HISS+SOC run on TiMo2S3Se3 in Cm finished: calculated bandgap energy = 0.73 eV
HSE12 run on LaPtPb2Si in No. 107, uniaxial strain ∥ [110]: +2.4%, transverse dimensions constant finished: calculated bandgap energy = 0.00 eV
evGW@r2SCAN run on monoclinic WO3 in P21/c finished: calculated bandgap energy = 3.03 eV; vs measured: band gap = 2.62 eV
hybrid DFT (HSE06) run on SbGaO2Se in P4mm, -0.75% biaxial strain in the (001) plane finished: calculated bandgap energy = 1.72 eV
HSEsol run on C4H4TlI3N2 in No. 2, pressure: 4 GPa finished: calculated bandgap energy = 2.26 eV
LAK run on C15 ZrCo2 in Fd-3m, +1% biaxial strain in the (001) plane finished: calculated bandgap energy = 0.00 eV
MS0 run on RaVSeO6 in No. 149, pressure: 6 GPa finished: calculated bandgap energy = 0.00 eV
DFT (r2SCAN) run on SrMg2Sb2O8 in R-3, +2.25% biaxial strain in the (0001) plane, other dimensions held finished: calculated bandgap energy = 2.38 eV
evGW@r2SCAN run on Y2SO6 in No. 121 finished: calculated bandgap energy = 8.42 eV
DFT (r2SCAN) run on GdCoC2 in No. 9 finished: calculated bandgap energy = 0.00 eV
hybrid DFT (HSE06) run on CdZn2SeTe2 in P3m1, +1.5% uniaxial strain along [11-20], other dimensions held finished: calculated bandgap energy = 0.99 eV
WC run on ZrSi2 in P6422, on the lattice of TaSi2 finished: calculated bandgap energy = 0.00 eV; vs measured: unstrained ZrSi2 (phase not stated): band gap = 0 eV (metallic, no gap)